DFT results

## CsNa₂SbSe₂S₂ (#42)
r2SCAN+SOC results
heat of formation: -0.99 eV per atom

## CdHg₂In₃Sb₃Se₃ (#8), fixed CdHg₂In₃Sb₃S₃ cell
DFT (r2SCAN) results
remark: without LO-TO splitting
highest phonon wavenumber at q = 0 (without LO–TO splitting): 212 cm^-1

## MoSTe (#160), +2% (0001) biaxial strain
PBEsol on HSE06 bands+SOC results
directionally averaged hole mobility at 300 K: 148.1 cm²/(V s)
hole mobility at 300 K averaged over directions in the strained plane: 200.1 cm²/(V s)

## barium gallium vanadium oxide Ba₂GaVO₆ (#225)
DSH results
computed minimum direct energy gap: 3.650 eV

## IrSbTe (#29)
optB88-vdW results
remark: doubtful: it includes the strain energy of another functional's geometry
heat of formation: -0.22 eV per atom

## indium arsenide In₃As₂ (#164)
PBEsol+D3 results
remark: doubtful: it includes the strain energy of another functional's geometry
heat of formation: 0.01 eV per atom

## GeSi2 (P-3m1)
SCAN results
computed minimum direct energy gap: 1.535 eV

## BaAg4Sb2 (R-3m)
LDA+U+SOC results
density of states N(E) averaged over approximately E_F ± 0.2 eV: 0.190 states/eV per atom

## In2Al2SbAs3 (P-4m2), +1.5% uniaxial strain along [001], other dimensions held
vdW-DF3-opt2 results
computed band-gap energy: 0.00 eV

## HfRh₄Zn₂Ga intermetallic (#123)
DFT (PBEsol) results
stiffness matrix element C33: 292.6 GPa
stiffness matrix element C44: 105.2 GPa
ν_VRH: 0.314
longitudinal sound speed in the polycrystalline material: 5.272 km s⁻¹
v_t (polycrystal): 2.745 km s⁻¹
θ_D^el: 379.4 K

## ScPt₂ intermetallic (#139)
DFT (r2SCAN) results
ρ: 14.22 g/cm³
length of lattice vector a: 3.350 Å
lattice constant c: 9.050 Å
avg. NN distance at the Sc site (10 neighbors): 2.834 Å

## rubidium zinc oxide Rb₂ZnO₂ (#139)
hybrid DFT (HSE06) results
computed band-gap energy: 3.36 eV

## ordered Zn₀.₂₅Cd₀.₇₅S (#221)
DFT (LDA) results
remark: doubtful: the cell and its end members may not have kept one structure
mixing enthalpy with respect to Fm-3m CdS and Fm-3m ZnS: 38.29 meV/atom

## Al₂SiS (#122), +2% uniaxial deformation along [100]
PET-MAD-S 1.6 (machine-learned potential) results
strain energy: 1.436 meV/atom
σ (uniaxial, tension positive): 1.133 GPa

## L11 PtCu (R-3m)
DFT (PBEsol) results
basal-plane ρλ: 6.712 10⁻¹⁶ Ω m²
ρ × λ parallel to the c axis: 14.78 10⁻¹⁶ Ω m²

## Sc₂MnNiAu₈ intermetallic (#139)
AM05 results
net magnetization: 0.32 μ_B/atom

## CuPb2As3 (Cc)
PET-MAD-S 1.6 (machine-learned potential) results
bulk modulus: 52 GPa

## Y₂NiZn intermetallic (#225)
DFT (r2SCAN) results
density of states N(E) averaged over approximately E_F ± 0.2 eV: 0.585 states/eV per atom
average Fermi velocity: 4.540 10⁵ m/s
isotropically averaged Drude plasma energy: 4.168 eV
⟨ρλ⟩ (orientational average): 14.64 10⁻¹⁶ Ω m²

## strontium iridium gallium silicide Sr₂Ir₂GaSi (#99)
vdW-DF3-opt1 results
density of states N(E) averaged over approximately E_F ± 0.2 eV: 0.489 states/eV per atom

## CdBiS₂I (#12)
hybrid DFT (HSE06) results
heat of formation: -0.56 eV per atom

## francium rubidium potassium hydride Fr₂RbK₃H₆ (#8)
DFT (r2SCAN) results
heat of formation: -0.23 eV per atom

## Mn2N (P63/mmc), at 2 GPa
PBEsol+DMFT results
largest long-lived d-shell local moment in the paramagnetic state: 0.407 μB
max. d-shell μ_inst: 2.026 μB
effective mass enhancement: 1.510

## ordered W₀.₅Mo₀.₅Pt (#139)
PET-OMAD-S (machine-learned potential) results
stiffness matrix element C44: 184.8 GPa
ν_VRH: 0.277
longitudinal sound speed in the polycrystalline material: 5.183 km s⁻¹
v_t (polycrystal): 2.881 km s⁻¹
θ_D^el: 387.8 K

## TiMo4 (R-3m)
PET-OMat-S (machine-learned potential) results
remark: without LO-TO splitting
highest phonon wavenumber at q = 0 (without LO–TO splitting): 270 cm^-1